DFT results

rev-vdW-DF2 run on reaction Mo(N(CH3)2)4* + O* → Mo(CH3NCH2)(N(CH3)2)3* + OH* on Mo(110) precovered with 9.1 O per nm², 1.75 nm² cell (remark: this method missed its lab check on clean surfaces' barriers) finished: activation energy relative to the separately adsorbed reactants = 1.15 eV
RPBE//rev-vdW-DF2 run on CH2NC* + O* → CHNC* + OH* on Ni(111) finished: activation energy relative to the separately adsorbed reactants = 1.88 eV
RPBE//rev-vdW-DF2 run on CH3NC(CH3)NCH* + O* → CH3NC(CH3)NC* + OH* on Ru(10-15) finished: activation energy relative to the separately adsorbed reactants = 1.12 eV
rev-vdW-DF2 run on the reaction Ir(cod)* + O* → Ir(cyclo[CCH2CH2CHCHCH2CH2CH])* + OH* on Ir(111), cod: 1,5-cyclooctadiene (remark: this method missed its lab check) finished: activation energy relative to the separately adsorbed reactants = 1.38 eV
rev-vdW-DF2 run on TiNF2 + H → TiNF + HF reaction with all species adsorbed on N/Ti-terminated TiN(100) (remark: this method missed its lab check; freeing the products takes more than this barrier; a reactant or product has no intact minimum) finished: activation energy relative to the separately adsorbed reactants = 2.17 eV
rev-vdW-DF2 run on the reaction CoCl2* + Si* → CoCl* + SiCl* on Co(0001) (remark: this method missed its lab check; the saddle is only one stage's, and another may be higher; DFT didn't follow the whole path) finished: activation energy relative to the separately adsorbed reactants = 0.38 eV
optB88-vdW//rev-vdW-DF2 run on reaction MoO2Cl2* + Si* → MoO2Cl* + SiCl* on Si-terminated tetragonal MoSi2(112) precovered with 16.9 Si per nm², 1.24 nm² cell (remark: the same calculation in rev-vdW-DF2 missed its lab check on clean surfaces' barriers; the surface itself rearranges; the layer rearranges into a lower form than its reference; the layer has a lower arrangement that the search missed; the barrier may be too low, as DFT didn't follow the whole path; DFT didn't follow the whole path) finished: activation energy relative to the separately adsorbed reactants = 0.28 eV
rev-vdW-DF2 run on ALD surface step Ti(C2H5)I3* + H* → TiI3* + C2H6* on the Al-terminated γ-TiAl(110) slab (remark: this method missed its lab check; a much lower path may exist) finished: activation energy relative to the separately adsorbed reactants = 1.45 eV
optB88-vdW//rev-vdW-DF2 run on the reaction Al(CH3CH(CH2)CH3)* + H* → Al* + CH3CH(CH3)CH3* on Al-terminated RuAl(100) (remark: the same calculation in rev-vdW-DF2 missed its lab check; a lower minimum lies just before the saddle) finished: activation energy relative to the separately adsorbed reactants = 1.40 eV
RPBE//rev-vdW-DF2 run on CHCHO* + O* → CHCO* + OH* on Rh(211) finished: activation energy relative to the separately adsorbed reactants = 1.81 eV
RPBE//rev-vdW-DF2 run on Langmuir–Hinshelwood step Al(CH3)2* + Ti(N(CH3)2)2Cl2* → Al(CH3)2Cl* + Ti(N(CH3)2)2Cl* on the Al-terminated Al3Ti(110) facet (remark: further bonds break past the saddle) finished: activation energy relative to the separately adsorbed reactants = 0.70 eV
r2SCAN+rVV10//rev-vdW-DF2 run on WBr5* + Si* → WBr4* + SiBr* on Si-terminated tetragonal WSi2(112) (remark: the same calculation in rev-vdW-DF2 missed its lab check; further bonds break past the saddle) finished: activation energy relative to the separately adsorbed reactants = 0.84 eV
r2SCAN+rVV10//rev-vdW-DF2 run on Rh(CH2CHCH2)(CO)2 + H → Rh(CO)2 + CH3CHCH2 reaction with all species adsorbed on Al/Rh-terminated RhAl(110) (remark: the same calculation in rev-vdW-DF2 missed its lab check; the saddle is only one stage's, and another may be higher; DFT didn't follow the whole path) finished: activation energy relative to the separately adsorbed reactants = 0.84 eV